DFT results

orthorhombic HfGe7O16 (space group Fmmm, no. 69); HSE06 hybrid DFT; calculated band gap 3.67 eV
Sr4HfTi2O10 (space group Cmce); HSE06 hybrid DFT; calculated band gap 3.48 eV
monoclinic Si4O7 (space group C2/c, no. 15); HSE06 hybrid DFT; calculated Eg (direct) 7.10 eV
orthorhombic Au3Zn (space group Cmce, no. 64); r2SCAN meta-GGA; shear modulus G 35 GPa; Young's modulus 97 GPa